SnGe (space group P63/mmc), (10-11) surface, 10.9 Å film, hydrogen-capped | r2SCAN+SOC | electron affinity: 3.78 eV
Hg2Zn3S5(100) slab (space group Imm2, #44), 5.9 Å film | GGA-PBEsol | electron affinity: 4.21 eV
Mo2SSe2Te (space group Cm, #8), 2D slab, 2 layers | r2SCAN+rVV10 (remark: doubtful) | electron affinity: 4.26 eV
alpha-tin monoxide, 2D slab, 2 layers | r2SCAN+D3(BJ) | electron affinity: 3.45 eV [measured: SnO (P4/nmm): electron affinity 3.8 eV (printed film about 4 nm thick, UPS)]
Ta2Cr2O11 (space group R-3m, #166), 2D slab, 2 layers | r2SCAN+D3(BJ) | electron affinity: 6.50 eV
Al3As2Sb(100) slab (space group Pmn21, #31), 12.4 Å film | GGA-PBEsol | electron affinity: 4.37 eV
CsSnS3, (110) slab, about 7 Å thick | GGA-PBEsol | electron affinity: 3.10 eV
LaCrS3(010) slab (space group Pnma, #62), 5.7 Å film | r2SCAN meta-GGA | electron affinity: 4.78 eV
calcium metagermanate perovskite(100) slab (space group Pnma, #62), 10.6 Å film | GGA-PBEsol | electron affinity: 4.56 eV
BaCdOS (space group P63mc), (11-20) surface, 10.4 Å film | r2SCAN meta-GGA | electron affinity: 2.25 eV
In8Te2Se3S3 (space group Cm, #8), 2D slab, 1 layer | r2SCAN+D3(BJ) (remark: doubtful) | electron affinity: 4.09 eV
SrSn2Te3(010) slab (space group C2/m, #12), 13.7 Å film | GGA-PBEsol | electron affinity: 4.73 eV